DFT results

Within DFT-r2SCAN, Ca2Pd4Ge3Sb (P-4m2) is found to have a worst-axis resistivity scaling figure of merit ρ0 × λ of 49.1 ×10⁻¹⁶ Ω m².
CsTlHfBr6 (P-31c) was studied in r2SCAN+rVV10, where its electric field gradient Vzz at Hf equals -0.36 ×10²¹ V/m², its Hf-site field-gradient asymmetry parameter equals 0.00, its magnitude of CQ(Hf) equals 29.7 MHz, its highest Hf NQR frequency equals 6.36 MHz, its electric field gradient Vzz at Br equals 14.4 ×10²¹ V/m² and its Br-site field-gradient asymmetry parameter equals 0.31.
CuNiGe2O6 (C2/c) was studied in r2SCAN+U, where its mh* at 2° from [10−1] equals 4.6 m0 and its b-axis hole mass mh,b equals 15 m0.
Pd2PtBi4 (R-3m) was studied in DFT-r2SCAN, where its elastic stiffness constant C11 equals 117 GPa, its elastic stiffness constant C12 equals 87.7 GPa, its elastic stiffness constant C13 equals 77.7 GPa, its elastic stiffness constant C33 equals 128 GPa, its elastic stiffness constant C44 equals 23.9 GPa and its elastic stiffness constant C14 equals -4.6 GPa.
C14 ErMg2 was studied in DFT-r2SCAN, where its bulk modulus K equals 46 GPa.
Within DFT-r2SCAN, MgPdAu (Cm) is found to have a DOS at EF with SOC of 0.24 per eV per atom.
Within DFT-r2SCAN, Rb2Al2Sb2O7 (P-3m1) is found to have a CBM effective mass of 0.75 m0.
La4Pt2Au3 (P-3m1) was studied in DFT-r2SCAN, where its formation enthalpy equals -0.96 eV per atom.